DFT results

Q: What does LDA give for the (010) surface of Sr2IrGa2 [C2/m] (8.7 Å film) (remark: doubtful: it includes the strain energy of another functional's geometry)?
A: The surface formation energy is 1.1 J/m².

Q: What does r2SCAN-L give for the (0 0 1) orthorhombic vanadium monoboride surface [Pnma] (6.4 Å thick) (remark: doubtful: it includes the strain energy of another functional's geometry)?
A: The surface formation energy is 3.9 J/m².

Q: What does CHGNet 0.3.0 (machine-learned potential) give for the (010) surface of Ca3Al2Si2 [Immm] (4.5 Å film)?
A: The surface formation energy is 0.5 J/m².

Q: What does GGA-PBEsol give for the (001) surface of Sr5Ca2 [C2/c] (15.9 Å film)?
A: The surface formation energy is 0.5 J/m².